Calculated properties

crystal, space group, functional, result
AgBO2, No. 9, GW (G₀W₀@r2SCAN), computed least direct gap 3.47 eV; quasiparticle weight at valence top 0.78; quasiparticle weight at conduction bottom 0.81; computed band gap with spin-orbit coupling 3.40 eV; computed least direct gap with spin-orbit coupling 3.46 eV
Rb3NaTh2S6, No. 12, hybrid DFT (HSE06), computed least direct gap 3.88 eV; computed band gap with spin-orbit coupling 3.85 eV; computed least direct gap with spin-orbit coupling 3.85 eV
Cs2K4Cu2O5, No. 12, hybrid DFT (HSE06), computed least direct gap 2.85 eV
Ba3PaRu2O9, P-3m1, hybrid DFT (HSE06), computed least direct gap 0.91 eV
CsAl(SO4)2, No. 164, hybrid DFT (HSE06), computed least direct gap 7.57 eV; computed band gap with spin-orbit coupling 7.57 eV
RbAgPtCl6, P312, r2SCAN+rVV10, computed least direct gap 1.56 eV; computed band gap with spin-orbit coupling 1.51 eV
Sr2MgPtO6, Fm-3m, hybrid DFT (HSE06), computed least direct gap 0.91 eV
KAtBr4, No. 140, r2SCAN+rVV10, computed least direct gap 2.15 eV; computed band gap with spin-orbit coupling 2.00 eV; computed least direct gap with spin-orbit coupling 2.05 eV